Calculations on SrMg3SnN4 (space group Cm, #8) ((001) in-plane biaxial strain of +0.75%) with HSE06 yield a calculated band gap of 2.11 eV.

With r2SCAN+D3(BJ)-ATM, we obtain for LiNbO3-type ZnGeO3 (space group R3c) a highest zone-centre vibration of the computed cell of 758.2 cm⁻¹.

Calculations on ZrFe4Au (space group F-43m, #216) with PBEsol+DMFT yield a largest lasting moment of a d shell in the paramagnet of 1.611 μB, a largest instantaneous moment of a d shell of 2.283 μB and a mass enhancement of the quasiparticles of 3.837.

With HISS, we obtain for Mg3AlN3 (space group P4/mmm, #123) a volume of 11.8 Å³ per atom.

Calculations on ZnGa2SeSTe2 (space group P1) (-3% biaxial strain in the (100) plane) with r2SCAN (remark: without LO-TO splitting) yield a highest zone-center phonon of 334 cm⁻¹.

Calculations on Y2O3 (space group P63/mmc) with HSE06 yield a formation energy of -3.62 eV per atom. Experimentally, Y2O3 (Ia-3) has a formation enthalpy of -1900 kJ/mol (298 K).

Calculations on HfZrC2 (space group Pmmn, #59) with r2SCAN yield a lattice constant a of 3.306 Å, a lattice constant b of 4.676 Å, a lattice constant c of 6.613 Å, a density of 9.542 g/cm³ and a mean distance to the nearest neighbour of 2.327 Å.

Calculations on Pd2Au (space group I4/mmm, #139) with OFR2 yield a density of states within about 0.2 eV of the Fermi level of 1.330 states/eV per atom and a mean Fermi velocity of 3.035 10⁵ m/s.

Calculations on Ti3Se (space group R-3c, #167) with HSE06 yield a density of states within about 0.2 eV of the Fermi level of 0.685 states/eV per atom.

Calculations on PtAuIn2 (space group P-3m1, #164) with vdW-DF-cx yield a density of states within about 0.2 eV of the Fermi level of 0.379 states/eV per atom and a mean Fermi velocity of 9.760 10⁵ m/s.

Calculations on Sn4PbGeSi2 (space group Cm, #8) with r2SCAN+SOC yield a volume of 29.9 Å³ per atom.

Calculations on ZnRhIn2 (space group P4/mmm, #123) with r2SCAN+rVV10+SOC yield a calculated band gap of 0.00 eV.

Calculations on ZrTiPt2Si2 (space group P-4m2) with PBEsol (remark: doubtful) yield a mean electronic relative permittivity of 17.26 and a long-wavelength refractive index (mean over directions) of 4.155.

Calculations on ZrPtPdIn (space group F-43m, #216) with r2SCAN yield a volume of 17.9 Å³ per atom.

Calculations on Cs6OTe2 (space group P-3m1, #164) with r2SCAN+D3(BJ) yield an electron effective mass of 0.40 electron masses.

With PBEsol, we obtain for MgHgS2 (space group R3m, #160) (remark: doubtful) a static dielectric constant of 12.5.

Calculations on TaVSi2Sb2 (space group P4mm, #99) with HSE06 yield a calculated band gap of 0.00 eV.

Calculations on In2AlGaS4 (space group Cm, #8) with PBEsol yield a hole mass (harmonic mean over directions) of 0.472 m_e, a shear modulus (Hill average) of 21.83 GPa, a Young's modulus (Hill average) of 54.28 GPa, a highest zone-centre vibration of the computed cell of 464.3 cm⁻¹, an energy of mixing from InAlS2 and InGaS2 in the Ima2 structure of 1.853 meV/atom and a Poisson's ratio (Hill average) of 0.243.

With Hartree-Fock, we obtain for c-zirconium(IV) nitride ((001) in-plane biaxial strain of +1%) a lowest optical phonon at the zone centre (negative if imaginary) of 81.06 cm⁻¹.

With r2SCAN, we obtain for Ca3CuSn2 (space group P4/mmm, #123) a resistivity times mean free path, ρλ (along c) of 39.15 10⁻¹⁶ Ω m².

With PBEsol, we obtain for YBiS3 (space group P21/m) an electron effective mass of 0.56 electron masses.

With PBEsol, we obtain for SrP6 (space group Fddd, #70) a formation energy of -0.21 eV per atom.

Calculations on Na2Li3InO4 (space group C2, #5) with r2SCAN yield a volume of 12.3 Å³ per atom.

Calculations on Na4Cd2S2TeSe (space group Cm, #8) with r2SCAN yield a volume of 25.1 Å³ per atom.

Calculations on monoclinic fergusonite lutetium niobate with LAK (remark: doubtful: it includes the strain energy of another functional's geometry) yield a formation energy of -3.54 eV per atom.

Calculations on La3Ga2 (space group I4/mmm, #139) with HSEsol yield a lowest optical phonon at the zone centre (negative if imaginary) of 42.32 cm⁻¹.

With HSE06, we obtain for AuCuGa2O4 (space group P-6m2) (on the lattice of AgCuGa2O4) (remark: without LO-TO splitting) a highest zone-center phonon of 743 cm⁻¹.

Calculations on SrCaSi (space group P42/mmc, #131) with HSE06 yield a calculated band gap of 0.62 eV.

Calculations on SrPd (space group R-3m, #166) (lattice parameters set to SrCu values) with HSE06 (remark: without LO-TO splitting) yield a highest zone-center phonon of 229 cm⁻¹.

Calculations on HfRu4VN6 (space group P3m1, #156) with N12 yield a density of states within about 0.4 eV of the Fermi level of 0.537 states/eV per atom.

Calculations on ScRh3B2 (space group P6/mmm, #191) with MS-PBEl yield a calculated band gap of 0.00 eV.

With r2SCAN, we obtain for In2Al3P4Sb (space group R3m) (-1% biaxial strain in the (11-20) plane) an energy relative to the unstrained cell of 2.241 meV/atom and a mean in-plane stress, positive in tension of -1.502 GPa.